Calculated properties

Compound & System & Functional & Remark & Result \\
\hline
Si(100)-2×1:H, with a single H on every dimer atom & reaction Si-H* + HfCp2Me2 → Si-Hf(C5H5)2Me* + CH4 (HfCp2Me2 = bis(cyclopentadienyl)dimethylhafnium), simulation cell cross-section 1.18 nm² & r2SCAN+rVV10 & this method missed its lab check on barriers & reaction barrier from the adsorbed state 0.94 eV; transition-state energy relative to the separated reactants 0.42 eV \\
α-cristobalite SiO2(101) with 4.9 single silanols per nm² & reaction O-H* + HfCl4 → O-HfCl3* + HCl, 1.63 nm² cell & optB88-vdW//r2SCAN+rVV10 & r2SCAN+rVV10 missed its lab check on barriers; a higher saddle may lie on the way & reaction barrier from the adsorbed state 0.33 eV; transition-state energy relative to the separated reactants -0.80 eV \\
β-Si3N4(0001) surface with 6.0 NH2/nm² and 6.0 NH/nm² & reaction N-H* + AlMe2(OiPr) → N-AlMe2* + iPrOH (first ligand exchange), slab area 1.50 nm² per cell & RPBE//r2SCAN+rVV10 & r2SCAN+rVV10 missed its lab check on barriers & reaction barrier with respect to the adsorbed initial state 0.94 eV; transition-state energy relative to the separated reactants 0.53 eV; transition-state energy relative to the adsorbed products 0.29 eV; overall barrier Eb (biggest climb from any state to a downstream state, up to and including desorption) 0.97 eV \\
otherwise clean Si(001)-2×1 & reaction SiH2* → SiH* + H* (decomposition of an adsorbed fragment; the group's H moves to a surface Si atom that is two bonds from its site) bridging the two atoms of one dimer (Ge and Ge), 2.36 nm² cell & HSE06-D3(BJ)//r2SCAN+rVV10 & r2SCAN+rVV10 missed its lab check on barriers; the path was followed in a higher electronic state & Ea 1.10 eV; Ea,rev 1.07 eV \\
a-HfO2 with an OH site density of 6.7 sites/nm² & reaction InMe3 → InMe2* + Me* (InMe3 = trimethylindium), simulation cell cross-section 1.19 nm² & rev-vdW-DF2//r2SCAN+rVV10 & r2SCAN+rVV10 missed its lab check on barriers; one patch of a glass that a learned potential made; the saddle may be that of another motion & reaction barrier from the adsorbed state 0.40 eV; transition-state energy relative to the separated reactants -0.55 eV \\